DFT results

* P2 Si1 Sr1 (I-42d, tetragonal), hole transport: r²SCAN with spin–orbit coupling Seebeck coefficient at 600 K (doping 1e+18 per cm³) 491 μV/K, Seebeck coefficient at 600 K (doping 1e+19 per cm³) 296 μV/K, Seebeck coefficient at 600 K (doping 1e+20 per cm³) 125 μV/K, Seebeck coefficient at 600 K (doping 1e+21 per cm³) 51 μV/K
* YAlWO6 (P-31c), at 300 K: DFT (r2SCAN) lattice thermal conductivity within one 100 nm grain (a) 4.8 W/(m K), lattice thermal conductivity within one 100 nm grain (b) 4.8 W/(m K), lattice thermal conductivity within one 100 nm grain (c) 3.8 W/(m K)